{"compound": "diamond cubic Si", "space_group": "Fd-3m", "system": "interstitial C next to interstitial H, charge -1, C1 symmetry, local vibrational mode: the 2nd highest of 6, a bend or wag of H across its bond to C", "method": "RPBE at r²SCAN's lattice", "harmonic wavenumber (64-site cell, one k-point) [cm-1]": 1039}
{"compound": "a rearranged form of hydroxylated hexagonal La2O3(0001), with OH, after adsorbing 1.7 HCl per nm²", "system": "1.20 nm² cell", "method": "r²SCAN+rVV10", "remark": "a rebuilt layer, which a real surface needn't reach", "highest occupied level of the slab's upper half (relative to vacuum) [eV]": -5.70, "lowest unoccupied level of the slab's upper half (relative to vacuum) [eV]": -1.49}